First-principles data

r2SCAN gives CoPtSi (space group P4/nmm) (uniaxially strained by -0.75% along [001]) a density of electronic states g(E) within roughly 0.2 eV on either side of the Fermi level of 0.673 states/eV per atom, a strain-induced change in total energy of 0.527 meV per atom and a uniaxial stress (+ tensile, − compressive) of -1.804 GPa.
LDA gives Sr2Pd4As3Bi (space group P-4m2) a density of electronic states g(E) within roughly 0.2 eV on either side of the Fermi level of 0.549 states/eV per atom.
WC gives PdAu2In (space group P3m1) (uniaxial ε_[11-20] = -2.25%, ε_⊥ = 0) a density of electronic states g(E) within roughly 0.2 eV on either side of the Fermi level of 0.347 states/eV per atom, a ⟨v_F⟩ of 7.627 10⁵ m/s, a strain-induced change in total energy of 4.091 meV per atom and a uniaxial stress (+ tensile, − compressive) of -3.006 GPa.
AM05 predicts that YNi2 (space group Fd-3m) has a density of electronic states g(E) within roughly 0.2 eV on either side of the Fermi level of 0.493 states/eV per atom.